DFT results

Y2Au2Al in #65
functional: PBEsol
elastic Debye temperature: 227.9 K

KTl2InF4 in #6
functional: r²SCAN
electron effective mass: 0.62 m_e

BaAu2Ga2 in #139
functional: revTPSS
density of states within about 0.2 eV of the Fermi level: 0.563 states/eV per atom

MgSnO3 in #11
functional: MACE-MPA-0+D3(BJ) (machine-learned potential)
lowest optical phonon at the zone centre (negative if imaginary): 92.94 cm⁻¹

PSF3 in #31
functional: DD-PBE0
theoretical band gap: 8.82 eV

MgPb2SSe2 in Cmc21
functional: PBEsol
hole mass (harmonic mean over directions): 0.202 m_e
shear modulus (Hill average): 20.94 GPa
Young's modulus (Hill average): 53.96 GPa
Poisson's ratio (Hill average): 0.289
longitudinal speed of sound in a polycrystal: 3.269 km/s

Hf4N in Pm-3m
functional: LDA (VWN)
density of states within about 0.2 eV of the Fermi level: 0.835 states/eV per atom

Al3Ni2 in #65
functional: r²SCAN
theoretical band gap: 0.00 eV

TiPdCuIn in #216
functional: PBEsol
volume: 15.4 Å³/atom

MoN in #139, keeping the CrN lattice
functional: PBEsol+DMFT
largest lasting moment of a d shell in the paramagnet: 0.145 μB
largest instantaneous moment of a d shell: 1.656 μB
mass enhancement of the quasiparticles: 1.151

Li2CdCl2Br2 in #65
functional: HSE06
elastic Debye temperature: 180.4 K

Sr3Al2As4 in #15, biaxially strained by +0.75% in the (100) plane
functional: PBEsol
remark: doubtful
static dielectric constant: 18.0

Pt3Pd6TlCd2 in C2/m
functional: r²SCAN
density of states within about 0.4 eV of the Fermi level: 0.759 states/eV per atom
highest zone-centre vibration of the computed cell: 191.2 cm⁻¹

CaPdTe in #187
functional: PBEsol
theoretical band gap: 0.00 eV

Ge3C in #160, ε = -2.25% along [11-20], all other strain components zero
functional: HISS
density of states within about 0.2 eV of the Fermi level: 0.057 states/eV per atom

GaAl3AsSb3 in P3m1, -1.2% uniaxial strain along [0001]
functional: optB88-vdW
theoretical band gap: 0.00 eV

Ta3Nb3Mo2WMn3 in #44
functional: r2SCAN-L
density of states within about 0.4 eV of the Fermi level: 0.670 states/eV per atom

Al3Zn5P4 in Cm
functional: optB86b-vdW
remark: doubtful: it includes the strain energy of another functional's geometry
energy of mixing from Al2P and Zn2P in the P-3m1 structure: 7.777 meV/atom

Sr3CaN2F2 in R-3m
functional: r²SCAN
density: 4.231 g/cm³
mean distance to the nearest neighbour: 2.543 Å
lattice constant a: 7.387 Å
lattice constant c: 18.38 Å
mean distance from Sr to its 6 nearest neighbours: 2.627 Å
mean distance from Ca to its 6 nearest neighbours: 2.644 Å

AgSb in #11
functional: optB88-vdW
density of states within about 0.2 eV of the Fermi level: 0.412 states/eV per atom
mean Fermi velocity: 9.237 10⁵ m/s

Hf2TiSe6 in #148, biaxially strained by +3% in the (0001) plane
functional: rVV10
lowest optical phonon at the zone centre (negative if imaginary): 29.12 cm⁻¹

PdPbCl6 in #166
functional: DD-r2SCANH
theoretical band gap: 2.22 eV

Na2CuPS4 in #82
functional: HSE06
theoretical band gap: 3.42 eV

KMgCuSe2 in P2/c, at 2 GPa
functional: r²SCAN
lattice constant a: 7.590 Å
lattice constant b: 5.640 Å
lattice constant c: 6.169 Å
density: 3.923 g/cm³
mean distance to the nearest neighbour: 2.531 Å
shortest distance from Mg to its first shell of neighbours: 2.576 Å